Within GGA-PBEsol, tetragonal CaBiO$_2$I in I4mm (on the lattice of PbBiO2I) is found to have a theoretical band gap of 1.80 eV.